vdW-DF-cx predicts that rhombohedral TaSn<sub>2</sub>S<sub>2</sub> [R3m, no. 160] has an average volume per atom of 21.7 Å³ per atom.